Computed values

ordered Hf<sub>0.5</sub>Zr<sub>0.5</sub>O<sub>2</sub> (Pc), interstitial H, polar o-phase, Hf/Zr on alternating (001) planes, q = -1, defect point group C1 | PBEsol at r²SCAN's lattice | length of the H–Zr bond at the defect center in a supercell of 96 lattice sites with single-k-point sampling 1.964 Å